DFT results

amorphous Al2O3 on amorphous InGaZn4O7, O atom (bonded to 3 Al at 1.85 to 1.94 Å; 5.0 Å from the defect's centre; 0.6 Å into the amorphous Al2O3 from the interface) at an O vacancy (charge +2; 1.0 Å into the amorphous InGaZn4O7 from the interface) in a stack | r2SCAN ΔSCF on HSE06 geometries (remark: atoms' shifts narrowly missed their lab check; one small model of the interface; includes a wider rearrangement of the stack) | core-level O 1s binding-energy shift (relative to the mean line inside the amorphous Al2O3 without the defect) 1.26 eV
zircon (ZrSiO4), H_{i}-V_{O}, charge +1, atom: O with 1 Si at 1.63 Å and 2 Zr at 2.04 to 2.29 Å, 4.2 Å from the defect | HSE06 ΔSCF on r2SCAN geometries (remark: such values missed their lab check; the H fills the vacancy) | core-level O 1s binding-energy shift (relative to the perfect crystal) 0.59 eV